Calculated properties

optB88-vdW on rev-vdW-DF2 geometries run on clean monoclinic HfO2(-111), ordered monolayer of the carboxylic acid C3H6O2 (R-COOH → RCOO* + H*, R = ethyl, H* on a surface anion) (remark: this kind of calculation missed its lab check) finished: optimal packing density in terms of energy per molecule, comparing 2.29 and 4.58 = 2.29 molecules/nm²
BEEF-vdW on rev-vdW-DF2 geometries run on bare (0001)-oriented cobalt surface, ordered monolayer of the alcohol C4H10O (R-OH → RO* + ½ H2, R = butyl) (remark: this kind of calculation missed its lab check) finished: surface density that minimises the energy per adsorbed molecule (3.81, 4.76 and 5.44 compared) = 3.81 molecules/nm²
rev-vdW-DF2 run on α-Al2O3(0001) (hydroxylated, 15.3 μ-OH/nm²), ordered monolayer of the aminosilane C16H21NSi (O-H* + R-SiMe2(NMe2) → O-SiMe2R* + HNMe2, R = biphenyl-4-yl) (remark: this kind of calculation missed its lab check; at one density or more, includes a rearrangement of the surface) finished: surface density that minimises the energy per adsorbed molecule (2.04, 2.56 and 3.41 compared) = 2.04 molecules/nm²
r2SCAN+rVV10 on rev-vdW-DF2 geometries run on bare (100)-oriented copper surface, ordered monolayer of the alkyne C6H10 (R-C≡CH → RCC* + ½ H2, R = butyl) (remark: this kind of calculation missed its lab check) finished: surface density that minimises the energy per adsorbed molecule (3.94, 4.51 and 5.26 compared) = 3.94 molecules/nm²
r2SCAN+rVV10 on rev-vdW-DF2 geometries run on bare (0001)-oriented ruthenium surface, ordered monolayer of the phosphonic acid C8H19O3P (R-PO(OH)2 → RPO3H* + ½ H2, R = octyl) (remark: this kind of calculation missed its lab check) finished: surface density that minimises the energy per adsorbed molecule (3.17, 3.97 and 4.54 compared) = 4.54 molecules/nm²
r2SCAN+rVV10 on rev-vdW-DF2 geometries run on bare Cu2O(111), ordered monolayer of the carboxylic acid C7H6O2 (R-COOH → RCOO* + H*, R = phenyl, H* on a surface anion) (remark: this kind of calculation missed its lab check; a non-stoichiometric surface may be more stable; at one density or more, not every molecule is bonded to the surface; at one density or more, protons moved, so the layer isn't quite the equation's product; at one density or more, includes a rearrangement of the surface) finished: optimal packing density in terms of energy per molecule, comparing 3.23 and 4.84 = 3.23 molecules/nm²
optB88-vdW on rev-vdW-DF2 geometries run on bare (110)-oriented molybdenum surface, ordered monolayer of the phosphonic acid C11H23O3P (R-PO(OH)2 → RPO3H* + ½ H2, R = undec-10-enyl) (remark: this kind of calculation missed its lab check) finished: surface density that minimises the energy per adsorbed molecule (3.58, 4.09 and 4.77 compared) = 4.77 molecules/nm²
BEEF-vdW on rev-vdW-DF2 geometries run on α-quartz SiO2(0001) with a surface concentration of geminal silanols of 9.7 × 10¹⁴ cm⁻², ordered monolayer of the silanetriol C11H26O3Si (O-H* + R-Si(OH)3 → O-Si(OH)2R* + H2O, R = undecyl) (remark: this kind of calculation missed its lab check; the silanes aren't cross-linked; at one density or more, includes a rearrangement of the surface) finished: optimal packing density in terms of energy per molecule, comparing 3.25 and 4.87 = 3.25 molecules/nm²